Calculations on the (11-23) surface of CaCu3S3 in R-3 with r2SCAN meta-GGA yield an E_surf of 0.37 J m-2. Calculations on an Y5InTe4(001) slab in I4/m, no. 87 with r2SCAN+rVV10 yield an E_surf of 0.66 J m-2. Calculations on the (01-12) surface of La2Cd2Zn15 in R-3m with r2SCAN meta-GGA yield an E_surf of 1.16 J m-2. With r2SCAN+rVV10, we obtain for a SnSi4Te4Se(11-20) slab in R3m, no. 160 an E_surf of 0.49 J m-2. Calculations on a SrAgP(10-13) slab in P6_3/mmc, no. 194 with r2SCAN meta-GGA yield an E_surf of 0.86 J m-2. With r2SCAN meta-GGA, we obtain for a SrCaYRuO6(11-1) slab in Pc, no. 7 an E_surf of 1.21 J m-2. With r2SCAN+D4, we obtain for a VS3(10-1) slab in P2_1/m, no. 11 an E_surf of 0.37 J m-2. Calculations on the (112) surface of α-Ta5Si3 in I4/mcm with r2SCAN meta-GGA yield an E_surf of 2.55 J m-2. Calculations on the (110) surface of Nd2MgNi2 in P4/mbm (no spin) with r2SCAN meta-GGA yield an E_surf of 1.13 J m-2. With r2SCAN meta-GGA, we obtain for a Co5Ru11(101) slab in P4/mmm, no. 123 an E_surf of 2.32 J m-2. Calculations on a HfNiSi2(113) slab in P4/nmm, no. 129 (treated as non-magnetic) with r2SCAN meta-GGA yield an E_surf of 1.78 J m-2. Calculations on a Ta2V3C4(31-2) slab in C2/m, no. 12 with r2SCAN meta-GGA yield an E_surf of 1.75 J m-2.